Within PBE+U, TlVOF3 (space group P21) is found to have a volume per atom of 16.0 Å³ per atom.